First-principles data

[PET-OMat-S (machine-learned potential)] MnAu9Co2 in P4/mmm (remark: without LO-TO splitting): top optical phonon = 152 cm⁻¹
[SevenNet-l3i5 (machine-learned potential)] Pd8Ag in I4/mmm (remark: without LO-TO splitting): top optical phonon = 166 cm⁻¹